DFT results

Task: estimate the r2SCAN with semicore states result for a Ga atom (bonded to 5 O at 1.85 to 2.03 Å) in amorphous 2:3:1 indium-gallium-zinc oxide (no defects, quench #3) (remark: such values missed their lab check; a learned potential made the glass).
Answer: quadrupole coupling C_Q of ⁷¹Ga 22.0 MHz

Q: What does ωB97M-V//r2SCAN+rVV10 give for the reaction N-Si(SiCl3)Cl2* + N2H4 → N-Si(SiCl3)Cl(NHNH2)* + HCl (co-reactant's ligand exchange; following N-H* + Si2Cl6 → N-Si(SiCl3)Cl2* + HCl; the grafted Si is bonded to one NH of the surface; SiCl3 = trichlorosilyl) on β-Si3N4(0001) with 6.0 NH2 and 6.0 NH per nm² (1.50 nm² cell) (remark: not checked against measurements)?
A: The adsorption energy before reaction (negative if bound) is -0.76 eV, the reaction energy (from the separated reactants to the separated products) is 0.31 eV, the reaction energy (from the separated reactants to the separated products, at the best site found) is 0.12 eV, the reaction energy (from the separated reactants to the adsorbed products, before desorption) is -0.59 eV and the desorption energy of the gaseous product is 0.90 eV.

Q: What does r2SCAN+rVV10 on rev-vdW-DF2 geometries give for an ordered monolayer of the alcohol C10H5F17O (R-OH → RO* + ½ H2, R = 1H,1H,2H,2H-perfluorodecyl) on (111) face of bare aluminum (coverage 2.42 molecules nm⁻², 1 per surface cell) (remark: not checked against measurements; a thicker slab binds a little more weakly)?
A: The reaction energy per molecule (from the uncoated surface and the gas, negative if favourable) is -1.94 eV.

Q: What does r2SCAN on HSE06 geometries give for the Li-H pair (Li$_{Al}$–H$_{i}$) in 2H-aluminium nitride (q = +1, S = 1, approx. Cs point group) (remark: the ground state is unsure)?
A: The net spin on all the Al atoms is 0.00 electrons, the net spin on all the H atoms is 0.01 electrons, the net spin on all the Li atoms is 0.08 electrons and the net spin on all the N atoms is 1.92 electrons.